Simulation summary

Compound	Space group	System	Theory	Remark	Result
Ca2RhIn3	R-3m, rhombohedral	Ti-for-Ca substitution (TiCa), on 1 of 8 sublattice sites	PBEsol	-	mean density of states in a window of roughly ±0.4 eV centred on EF 0.620 states/eV per atom; spin polarisation near the Fermi level 9.83 %; largest atomic spin magnetic moment 1.150 μB
Ir4Co	I4/m, tetragonal	-	SevenNet-l3i5 (machine-learned potential)	-	bulk modulus B0 313 GPa
B2 YIn	Pm-3m	Hf substituting for Y, 1 in 16	PBEsol	-	mean density of states in a window of roughly ±0.4 eV centred on EF 0.616 states/eV per atom
Ca2SiO4(001) surface	C2/c, monoclinic	11.9 Å thick layer	HSE06	-	calculated bandgap energy 5.53 eV
Ti5Ru4Al	P4/mmm	-	r2SCAN	-	calculated bandgap energy 0.00 eV
Ir5Al6	C2/m, monoclinic	Zn-for-Al substitution (ZnAl) (12-fold site), on 1 of 18 sublattice sites	HISS	-	mean density of states in a window of roughly ±0.4 eV centred on EF 0.175 states/eV per atom
Fe2Ir3(0001) surface	R-3m, rhombohedral	10.6 Å thick layer	r2SCAN	-	workfunction 5.24 eV
SnGeSi8	P1, triclinic	neutral Ge-on-Si antisite (GeSi) (site 6 of 8), relative to the pure elements, supercell of 30 atoms	MACE-MPA-0 (machine-learned potential)	-	defect formation energy 0.01 eV
SrLiBiTe3	P21/m	-	HSE03	-	calculated bandgap energy 1.60 eV
K2MgH4(100) surface	I4/mmm, tetragonal	10.0 Å thick layer	HSE12s	-	calculated direct band gap 3.358 eV
Sr4HgPb2	R-3m, rhombohedral	Lu-for-Sr substitution (LuSr) (7-fold site), on 1 of 16 sublattice sites	PBE0	-	largest atomic spin magnetic moment 0.152 μB
SnPt2O6	-	neutral O-site vacancy (VO) (next to 1 Pt and 2 Sn) in a sheet, simulation box of 27 atoms	GAM	doubtful	ionization potential (IP) 6.72 eV
SrCu4Ga4(100) surface	I4/m, tetragonal	8.3 Å thick layer	HISS	doubtful	mean density of states in a window of roughly ±0.2 eV centred on EF 0.190 states/eV per atom
ZrVO4	C2/m, monoclinic	neutral interstitial Ar (Ar_i), relative to the pure elements, supercell of 36 atoms	PBEsol	-	defect formation energy 1.12 eV
ScAu8Ga2(001) surface	C2/m, monoclinic	19.4 Å thick layer	HSE06	-	calculated bandgap energy 0.00 eV
MnAgAl2	P4/mmm, tetragonal	-	PBEsol	-	vL (polycrystal) 5.473 km s⁻¹; polycrystalline transverse sound velocity 2.781 km s⁻¹; Debye temperature from elastic wave velocities 382.6 K
Ta3TiVC5(110) surface	I4mm, tetragonal	4.4 Å thick layer	r2SCAN	-	mean density of states in a window of roughly ±0.2 eV centred on EF 0.395 states/eV per atom
SrCaGaSi	Amm2, orthorhombic	-	HSE06	-	mean density of states in a window of roughly ±0.4 eV centred on EF 0.281 states/eV per atom
PtNb2Te6	C2/m	-	r2SCAN+rVV10	-	mean interlayer spacing ⟨d⟩ 6.774 Å
Mo5S7SeTe2	Cm, monoclinic	two-dimensional (2D) nanosheet, 1-layer	r2SCAN+D3(BJ)	doubtful	ionization potential (IP) 5.69 eV
Cr3Si-type V3Ni	-	Nb-for-vanadium substitution (Nb_V), on 1 of 24 sublattice sites	r2SCAN	-	length of lattice vector a 4.656 Å; average nearest-neighbor distance at the 14-coordinate dopant site 2.745 Å; atomic volume change ΔΩ/Ω0 1.335 %
Zr4CuC2N	R-3m, rhombohedral	neutral Zr-site vacancy (VZr) (3-fold site), relative to the pure elements, supercell of 32 atoms	r2SCAN	-	defect formation energy 4.26 eV
Ge2SeTe	Pmc21, orthorhombic	-	GW (G₀W₀@r2SCAN)	-	calculated direct band gap 1.088 eV
Ca3LaInSnGe4	Pm, monoclinic	-	r2SCAN	-	mean bond length at the La site for 15-fold coordination 3.504 Å; mean bond length at the Ca site for 15-fold coordination 3.483 Å